Simulation summary

compound; space group; case; method; remark; result
hexagonal NbAg2; P6/mmm, #191; -; WC; -; "density of states within about 0.2 eV of the Fermi energy 0.300 states/eV per atom; Fermi velocity averaged over the Fermi surface 5.312 10⁵ m/s"
orthorhombic Hf3Mn5Zn2; Amm2, #38; -; GGA-PBEsol; doubtful; "density of states within about 0.2 eV of the Fermi energy 1.008 states/eV per atom; spin polarisation in the vicinity of the Fermi level 41.65 %; maximum atom-resolved spin moment 2.038 μB"
monoclinic Nb2Ni7; C2/m, #12; +4.5% shear, axes [100] and [010]; BEEF-vdW; -; density of states within about 0.2 eV of the Fermi energy 0.769 states/eV per atom
hexagonal Ti3Pd2PtIn3; P-62m, #189; -; r2SCAN meta-GGA; -; "density of states within about 0.2 eV of the Fermi energy 0.389 states/eV per atom; spin polarisation in the vicinity of the Fermi level 27.70 %; maximum atom-resolved spin moment 0.613 μB"
trigonal Hg2CdTe3; P-3m1, #164; using the Hg2ZnTe3 cell parameters; r2SCAN meta-GGA; -; density of states within about 0.2 eV of the Fermi energy 0.474 states/eV per atom
orthorhombic CaLaAlSn; Amm2, #38; using the CaLaGaSn cell parameters; DFT-LDA; -; "density of states within about 0.2 eV of the Fermi energy 0.562 states/eV per atom; Fermi velocity averaged over the Fermi surface 3.085 10⁵ m/s"
EuCu; P63/mmc; -; GGA-PBEsol; -; "density of states within about 0.2 eV of the Fermi energy 1.557 states/eV per atom; spin polarisation in the vicinity of the Fermi level 67.66 %; Hill-averaged shear modulus G_H 13.27 GPa; polycrystalline Young's modulus (Hill) 34.30 GPa; second-order elastic constant C11 66.64 GPa; second-order elastic constant C12 32.66 GPa"
rhombohedral Fe2OsB3; R32, #155; -; GGA-PBEsol; -; "density of states within about 0.2 eV of the Fermi energy 0.384 states/eV per atom; Hill-averaged shear modulus G_H 184.8 GPa; polycrystalline Young's modulus (Hill) 466.6 GPa; second-order elastic constant C11 514.9 GPa; second-order elastic constant C12 202.3 GPa; second-order elastic constant C13 210.5 GPa"
tetragonal AlSc2CSn; P4/mmm, #123; -; vdW-DF; -; density of states within about 0.2 eV of the Fermi energy 0.501 states/eV per atom
1T-NbS2; -; -; OFR2; -; "density of states within about 0.2 eV of the Fermi energy 0.620 states/eV per atom; Fermi velocity averaged over the Fermi surface 4.330 10⁵ m/s"
rhombohedral ReB3; R-3m, #166; -; r2SCAN meta-GGA; -; density of states within about 0.2 eV of the Fermi energy 0.321 states/eV per atom
tetragonal LaNiCuSi2; P4/nmm, #129; (001) biaxial strain, ε = +1.5%; rSCAN; -; density of states within about 0.2 eV of the Fermi energy 0.389 states/eV per atom
tetragonal SrMg2Hg2; I4/mmm, #139; -; BLYP; -; density of states within about 0.2 eV of the Fermi energy 0.582 states/eV per atom
tetragonal Ag7Cu; P4/mmm, #123; -; DFT-LDA; -; density of states within about 0.2 eV of the Fermi energy 0.273 states/eV per atom
rhombohedral Rh3Cu2; R-3m, #166; -; optPBE-vdW; -; density of states within about 0.2 eV of the Fermi energy 1.124 states/eV per atom
La2PdAs2; P63/mmc; at 1.5 GPa; r²SCAN-L; -; density of states within about 0.2 eV of the Fermi energy 0.198 states/eV per atom
orthorhombic Ag3CuAl2; Amm2, #38; using the Ag3CuIn2 cell parameters; GGA-PBEsol; -; density of states within about 0.2 eV of the Fermi energy 0.285 states/eV per atom
tetragonal Ba2GaO4; I4/mmm, #139; -; DFT-LDA; -; density of states within about 0.2 eV of the Fermi energy 1.263 states/eV per atom
L12 PdCu3; Pm-3m, #221; uniaxial [001] strain of -2%; vdW-DF; -; "density of states within about 0.2 eV of the Fermi energy 0.347 states/eV per atom; Fermi velocity averaged over the Fermi surface 7.553 10⁵ m/s"
tetragonal IrMn8; I4/mmm, #139; -; HSEsol; "not the ground state; doubtful"; density of states within about 0.2 eV of the Fermi energy 0.844 states/eV per atom
VRh; P4/mmm; at 6 GPa; GGA-PBEsol; -; "density of states within about 0.2 eV of the Fermi energy 1.044 states/eV per atom; Fermi velocity averaged over the Fermi surface 4.569 10⁵ m/s"
cubic AsTe; Fm-3m, #225; uniaxial [001] strain of -0.5%; DFT-LDA; -; "density of states within about 0.2 eV of the Fermi energy 0.493 states/eV per atom; Fermi velocity averaged over the Fermi surface 15.88 10⁵ m/s; energy relative to the unstrained structure 0.275 meV/atom; uniaxial stress σ (positive in tension) -0.761 GPa"
orthorhombic La4Pd3Li; Pmm2, #25; using the La4Au3Li cell parameters; GGA-PBEsol; -; density of states within about 0.2 eV of the Fermi energy 0.947 states/eV per atom
CoFe3Ni4; P4/mmm; -; AM05; -; "density of states within about 0.2 eV of the Fermi energy 0.770 states/eV per atom; spin polarisation in the vicinity of the Fermi level -45.57 %; maximum atom-resolved spin moment 2.479 μB"
trigonal LaAu2CdGa2; P-3m1, #164; uniaxial [0001] strain of -1.5%; mBEEF; -; density of states within about 0.2 eV of the Fermi energy 0.470 states/eV per atom
orthorhombic Ir5Ni; Cmmm, #65; -; GGA-PBEsol; -; density of states within about 0.2 eV of the Fermi energy 1.248 states/eV per atom
orthorhombic Ag3SCl2; Immm, #71; -; r2SCAN meta-GGA; -; density of states within about 0.2 eV of the Fermi energy 0.364 states/eV per atom
tetragonal ZrNi2Si2; I4/mmm, #139; (100) biaxial strain, ε = -2%; r2SCAN meta-GGA; -; "density of states within about 0.2 eV of the Fermi energy 0.508 states/eV per atom; energy relative to the unstrained structure 11.44 meV/atom; avg. in-plane stress (+ = tension) -7.000 GPa"
monoclinic Ti2HfS4Se2; Cm, #8; pressurized to 2 GPa; rev-vdW-DF2; -; density of states within about 0.2 eV of the Fermi energy 0.189 states/eV per atom
In2B2NAs3; Amm2; at 9 GPa; rVV10; -; density of states within about 0.2 eV of the Fermi energy 0.408 states/eV per atom
In7Te; Fm-3m; -0.8% uniaxial strain along [111]; DFT-LDA; doubtful: the k-mesh, or the interpolation on it, may be too coarse; density of states within about 0.2 eV of the Fermi energy 0.378 states/eV per atom
tetragonal Mo4IrRhCu2; P4/mmm, #123; (001) biaxial strain, ε = -3%; DFT-LDA; -; density of states within about 0.2 eV of the Fermi energy 0.982 states/eV per atom